DFT-HSE06 predicts that Cd3Se5TeZn3 (P3m1) (+1.6% biaxial strain in the (0001) plane, other dimensions held) has a calculated smallest direct gap of 1.304 eV, an energy relative to the unstrained cell of 4.355 meV/atom and a mean in-plane stress, positive in tension of 1.791 GPa. DFT-PBEsol gives Cd4ZnHgTe6 (P1) a volume of 33.1 Å³ per atom. MS0 gives Ir2Te (P63/mmc) a density of states within about 0.2 eV of the Fermi level of 0.911 states/eV per atom. DFT-r2SCAN predicts that a sheet of PdNb2Se6 has a work function of 5.33 eV.